Computed values

[MS2] CuHfO3 (space group R-3, #148): density of states within about 0.2 eV of the Fermi level = 0.627 states/eV per atom, spin polarisation near the Fermi level = -100 %, largest spin moment on one atom = 0.684 μB